Q: What does r2SCAN+rVV10 give for the I4/mmm NbGa₃(001)/Fm3̄m Rh(100) interface?
A: The work per unit area to separate the interface into two free surfaces is 5.38 J m⁻², the shortest distance across the interface is 2.58 Å and the interfacial contact potential is -0.800 eV.

Task: estimate the r2SCAN+rVV10 result for the Im3̄m Li(110)/P6₃/mmc RhTe(101̄0) interface.
Answer: work per unit area to separate the interface into two free surfaces 1.98 J m⁻², shortest distance across the interface 2.61 Å and interfacial contact potential -1.52 eV

Q: What does r2SCAN+rVV10 with HSE06 band edges give for Fd-3m HfW2(111) on R-3 MgPSe3(0001) (remark: this method failed a lab check: a barrier's change between two metals on one substrate)?
A: The Schottky barrier to the conduction band is 1.05 eV and the Schottky barrier to the valence band is 1.95 eV.

Task: estimate the r2SCAN+rVV10 result for the Cmcm YSi(001)/Aem2 Bi₂TeO₅(100) interface (remark: this method failed a lab check: work of separation).
Answer: work per unit area to separate the interface into two free surfaces 1.26 J m⁻²

Task: estimate the r2SCAN+rVV10 result for Immm Nb3B4(001) on Pnma TiSi(210), fit 2.
Answer: work per unit area to separate the interface into two free surfaces 3.67 J m⁻², shortest distance across the interface 2.31 Å and interfacial contact potential -0.557 eV

Q: What does r2SCAN+rVV10 give for the P3̄m1 Ta₂C(0001)/P4/mmm MnIr(101) interface?
A: The work per unit area to separate the interface into two free surfaces is 5.65 J m⁻², the shortest distance across the interface is 2.52 Å and the interfacial contact potential is 0.0679 eV.

Q: What does HSE06+SOC give for a ZnₓMg₁₋ₓSe (x = 0.75)/MgS₁₋ₓSeₓ (x = 0.8125) heterostructure (substrate: Hg₀.₀₆₂₅Cd₀.₉₃₇₅S(001))?
A: The conduction-band edge of MgS₀.₁₈₇₅Se₀.₈₁₂₅ above that of Zn₀.₇₅Mg₀.₂₅Se is 0.443 eV, the valence-band edge of Zn₀.₇₅Mg₀.₂₅Se above that of MgS₀.₁₈₇₅Se₀.₈₁₂₅ is 0.803 eV, the computed band gap of Zn₀.₇₅Mg₀.₂₅Se is 2.37 eV and the computed band gap of MgS₀.₁₈₇₅Se₀.₈₁₂₅ is 3.61 eV.

Task: estimate the r2SCAN+rVV10 result for the R3̄m PdCoO₂(0001)/Pa3̄ PtP₂(100) interface.
Answer: shortest distance across the interface 2.17 Å and interface dipole potential step ΔV -0.886 eV